crystal, case, method, remark, log10 of the uptake rate on Cu(111) over that on SiOCH (150 °C)
"clean Cu(111) vs. methylated amorphous SiO2 as a proxy for SiOCH, with Si-CH3 and OH densities of 2.8 and 1.4 nm⁻²", "initial uptake of RuO4 after the inhibitor methanesulfonic acid (100 Pa; a full layer wherever it stays), at 10 Pa precursor", transition-state theory on rev-vdW-DF2//r2SCAN+rVV10 (no better than guessing on published processes), "this method missed its lab check on sticking probabilities; first steps on ideal surfaces, not a film's selectivity; one patch of a glass that a learned potential made; the slab may have a lower form; this approach missed its lab check on selectivity; uptake on Cu(111) is rough; uptake on SiOCH may be too low", -0.6